First-principles data

| formula | case | functional | remark | core-level Ga 2p binding-energy shift (relative to its element's mean in the defect-free film) [eV] |
|---|---|---|---|---|
| amorphous Ga-Zn-O with Ga:Zn = 1:2 | Ga atom (with a share of the trapped electrons; neighbours O at 1.89, 1.91 and 1.99 Å; nearest metal Zn at 2.37 Å; 4.7 Å from the defect) at interstitial H (charge -1; as a hydroxyl; nearest metals Zn at 2.4 Å, Zn at 2.5 Å, Zn at 2.6 Å, Zn at 2.6 Å and Ga at 3.2 Å) | HSE06 ΔSCF on r²SCAN geometries | not checked against measurements; a learned potential made the glass; metals trap two of the electrons, and in HSE06 such forms are almost never as stable as charge +1; includes a lasting rearrangement of the glass; without the cell's charged background, about 0.2 eV higher per unit of positive charge | -0.92 |